| formula | space group | system | functional | remark | result |
|---|---|---|---|---|---|
| Ta3CSe3 | R-3 | - | r²SCAN | - | density of states N(E) averaged over approximately E_F ± 0.4 eV 0.392 states/eV per atom |
| NiCaSi3 | I4mm | - | MS-B86bl | - | density of states N(E) averaged over approximately E_F ± 0.4 eV 0.276 states/eV per atom |
| ZnCd5S4Te2 | P3m1 | neutral S vacancy (site 2 of 4), 36 atoms per supercell | r²SCAN | - | average outward relaxation of the first-neighbor shell around the defect -0.365 angstrom; largest host-atom relaxation distance 0.900 angstrom |
| MoZr2HfC4 | P-1 | substitutional Ge on the C site (next to 2 Hf, 1 Mo and 3 Zr), substitution level 1/16 | PET-MAD-S 1.6 (machine-learned potential) | - | substitution energy E_sub 2.91 eV |
| CaMgY2 | P4/mmm | - | r2SCAN+SOC | - | theoretical E_g 0.00 eV |
| Cd7MgSe4Te4 | P3m1 | - | HSE06 | - | theoretical maximum bandgap in the neighbourhood of the Fermi energy 1.084 eV; theoretical HOMO-LUMO energy gap ΔE_HL 1.084 eV |
| Fe2Co5Ge | Pbam | (100) surface, 4.9 Å film | PBEsol | - | density of states N(E) averaged over approximately E_F ± 0.2 eV 1.115 states/eV per atom; DOS spin polarization near E_F -41.13 %; largest on-site spin moment 2.909 μ_B |
| Ni3PtO6 | R3 | - | PBEsol | - | theoretical HOMO-LUMO energy gap ΔE_HL 0.109 eV |
| Zr4N3 | I4/mmm | - | OFR2 | - | density of states N(E) averaged over approximately E_F ± 0.4 eV 0.485 states/eV per atom |
| BiBa3NaO6 | R-3c | substitutional F on the O site, substitution level 1/24 | HISS | doubtful | theoretical maximum bandgap in the neighbourhood of the Fermi energy 1.725 eV |
| TiZr2HfN4(11-20) surface | P3m1 | 4.6-Å-thick slab | r2SCAN+SOC | - | density of states N(E) averaged over approximately E_F ± 0.2 eV 0.607 states/eV per atom |
| InScGe2O7 | C2 | substitutional Ca on the Sc site, substitution level 1/4 | SOGGA | - | total spin moment m_s of the cell 0.999 μ_B; largest on-site spin moment 0.155 μ_B |
| Zn2Mg2SrO5 | C2/m | - | r²SCAN | - | m_e* 0.33 m0 |
| GaTi6C(11-20) surface | R-3 | 3.9-Å-thick slab | PET-OMat-S (machine-learned potential) | - | surface formation energy 1.81 J m-2 |
| Cu3Pt4W(100) surface | I4/mmm | 9.7-Å-thick slab | r²SCAN | - | average nearest-neighbour interatomic distance 2.613 angstrom; film thickness measured between the outermost atomic centers 7.969 angstrom; shortest interatomic distance 2.556 angstrom |
| Pd4RuFe3Sc8 | I4/mmm | - | TM | doubtful: it includes the strain energy of another functional's geometry | formation energy -0.53 eV/atom |
| Al6RhGe2(10-10) surface | P-62m | 17.5-Å-thick slab | r²SCAN | - | surface formation energy 0.74 J m-2 |
| PdBaSb2 | P2_1/m | neutral Ba vacancy, 32-atom supercell, elemental reference states | optB88-vdW | - | defect formation energy 3.57 eV |
| AgPbSeF | P4/nmm | (100) surface, 12.3 Å film | HSE06 | - | average nearest-neighbour interatomic distance 2.493 angstrom; film thickness measured between the outermost atomic centers 10.72 angstrom; shortest interatomic distance 2.229 angstrom |
| PtAgO2 | P2/m | (001) surface, 19.5 Å film | r2SCAN+SOC | doubtful: it includes the strain energy of another functional's geometry | surface formation energy 0.67 J m-2 |
| Ga2AuAgSe4 | I-4 | substitutional Cd on the Ag site, substitution level 1/5 | TM | doubtful: it includes the strain energy of another functional's geometry | substitution energy E_sub 0.14 eV |
| ordered BaIn2.5Ga1.5 | C222 | substitutional Al on the In site (site 2 of 4), substitution level 1/15 | r²SCAN | - | length of lattice vector a 6.799 angstrom; lattice parameter b 6.810 angstrom; length of lattice vector c 11.61 angstrom; mean distance between the dopant and its 4 nearest neighbours 2.867 angstrom; change in average atomic volume -1.072 % |
| Ta2Zr3C5 | - | slab model of the (100) surface, ≈14-Å-thick layer, film plane {211} in the underlying cubic frame, outermost Ta exchanged for Cr | HSE06 | - | workfunction 5.16 eV |
| OsRuTe4 | P2/m | - | PBEsol | - | hole eff. mass (directional harmonic avg.) 0.392 m0; shear modulus (VRH average) 77.54 GPa; Hill Young's modulus E_H 193.7 GPa; ν_VRH 0.249; isotropic aggregate V_P 4.865 km s⁻¹ |